CaPtZn₁₁ [C2/m]
functional: r²SCAN
universal elastic anisotropy index: 0.84

MgNb₄Ru₅ [P4/mmm]
functional: r²SCAN
universal elastic anisotropy index: 0.26